Simulation summary

monoclinic HfO2 in P21/c, Mg on Hf's site next to N on O's site, charge +2, spin 1/2, on the O site with 3 Hf at a mean 2.08 Å, about C1 symmetry, nucleus: Hf with 7 O at 2.07 to 2.26 Å, 3.31 Å from the atom with the most spin by HSE (remark: the isotropic part lacks core polarization) -> smallest-magnitude principal value of the ¹⁷⁷Hf hyperfine tensor 18.8 MHz, ¹⁷⁷Hf A-tensor eigenvalue of intermediate magnitude 19.1 MHz, ¹⁷⁷Hf HFC principal value Aii (greatest in magnitude) 26.3 MHz
HfZrO4 in Pc, vacancy of O next to interstitial H, polar orthorhombic phase, Hf and Zr in alternate (001) planes, charge -2, spin 1/2, on the O site with 1 Hf and 2 Zr at a mean 2.11 Å, about C1 symmetry, nucleus: Hf with 1 H at 2.02 Å and 6 O at 2.03 to 2.19 Å, 3.7 Å from the atom with the most spin by HSE (remark: hardly checked against measurements for such a metal; the isotropic part lacks core polarization) -> smallest-magnitude principal value of the ¹⁷⁷Hf hyperfine tensor 14.2 MHz, ¹⁷⁷Hf A-tensor eigenvalue of intermediate magnitude 14.8 MHz, ¹⁷⁷Hf HFC principal value Aii (greatest in magnitude) 18.9 MHz